First-principles data

Formula & Space group & System & Theory & Remark & Result \\
\hline
ordered Hf0.75Ti0.25O2 & P2/m, no. 10 & +1% biaxial strain in the (100) plane & SCAN & - & strain energy 2.287 meV per atom; average in-plane stress (σxx + σyy)/2 (tensile > 0) 3.303 GPa \\
RuCo3Si4 & R3, no. 146 & +4.5% biaxial strain in the (10-10) plane & GGA-PBEsol & doubtful & strain energy 52.55 meV per atom \\
orthorhombic BaTiO3 & - & -3% biaxial strain in the (001) plane & PET-OMAD-S (machine-learned potential) & - & strain energy 26.03 meV per atom; average in-plane stress (σxx + σyy)/2 (tensile > 0) -11.47 GPa \\
Hf2ZrTiO8 & C2/m, no. 12 & -1.5% biaxial strain in the (001) plane & GGA-PBE & - & strain energy 5.469 meV per atom; average in-plane stress (σxx + σyy)/2 (tensile > 0) -4.592 GPa \\
Co3Au3Sn2 & Amm2, no. 38 & -3% uniaxial strain along [100], other dimensions held & MACE-MPA-0 (machine-learned potential) & - & strain energy 8.275 meV per atom; stress along the uniaxial loading direction (positive for tension) -5.397 GPa \\
ordered Ge0.9Si0.1 & I-4m2, no. 119 & +1.12% shear strain between [001] and [110] & GGA-PBE & - & strain energy 0.499 meV per atom; σ_shear 0.615 GPa \\
CuInSe2 & P-4m2, no. 115 & -2% biaxial strain in the (001) plane & PBEsol+D3 & - & strain energy 3.447 meV per atom; average in-plane stress (σxx + σyy)/2 (tensile > 0) -1.155 GPa \\
MnCoPd2 & Pmmm & -1.2% biaxial strain in the (100) plane & PET-OMat-S (machine-learned potential) & - & strain energy 3.482 meV per atom; average in-plane stress (σxx + σyy)/2 (tensile > 0) -3.315 GPa \\